Simulation summary

Calculations on the titanium molybdenum germanide Ti3MoGe2 (P-3m1, no. 164) with HSE06 hybrid DFT (remark: doubtful: it includes the strain energy of another functional's geometry) yield a formation energy per atom of -0.55 eV per atom.

With PET-OMAD-S (machine-learned potential), we obtain for intermetallic TiAu2Ga (Fm-3m, no. 225) a formation energy per atom of -0.36 eV per atom.

Calculations on the niobium molybdenum germanide NbMoGe2 (P3m1, no. 156) with mBEEF (remark: doubtful: it includes the strain energy of another functional's geometry) yield a formation energy per atom of -0.16 eV per atom.

With DFT-LDA, we obtain for HfTaNb4N6 (P-6m2) a formation energy per atom of -1.57 eV per atom.

With DFT-LDA, we obtain for the titanium tin carbide TiSn3C4 (P3m1, no. 156) a formation energy per atom of 0.60 eV per atom.

Calculations on YAgOSe (P4/nmm, no. 129) with r2SCAN meta-GGA yield a formation energy per atom of -2.19 eV per atom.

With r2SCAN meta-GGA, we obtain for intermetallic Zr2VMo2 (R-3m, no. 166) a formation energy per atom of 0.10 eV per atom.

With r2SCAN+SOC, we obtain for intermetallic Mo2RuAl9 (P312, no. 149) a formation energy per atom of -0.28 eV per atom.

Calculations on intermetallic NiAg7 (Fm-3m, no. 225) with SevenNet-l3i5 (machine-learned potential) yield a formation energy per atom of 0.10 eV per atom.

With DFT-LDA, we obtain for the gallium aluminum phosphide Ga5Al3P8 (R3m, no. 160) (remark: doubtful: it includes the strain energy of another functional's geometry) a formation energy per atom of -0.48 eV per atom.

With MACE-MPA-0 (machine-learned potential), we obtain for KRbLaYTe4 (P2/m, no. 10) a formation energy per atom of -1.47 eV per atom.

Calculations on BaNiGa2 (R-3m) with r2SCAN meta-GGA yield a formation energy per atom of -0.43 eV per atom.

Calculations on BiTeF (P3m1, no. 156) with PBEsol+D3(BJ) (remark: doubtful: it relaxed to a cell whose proportions differ from the given one's by over 8%) yield a formation energy per atom of -1.12 eV per atom.

Calculations on intermetallic Nb6RhNi (Pm-3, no. 200) with DFT (PBEsol) yield a formation energy per atom of -0.18 eV per atom.

With SCAN+rVV10, we obtain for intermetallic Li5Cd4 (P-3m1, no. 164) (remark: doubtful: it includes the strain energy of another functional's geometry) a formation energy per atom of -0.30 eV per atom.

With HSE06 hybrid DFT, we obtain for MgZn3Se2Te2 (P3m1) a formation energy per atom of -0.80 eV per atom.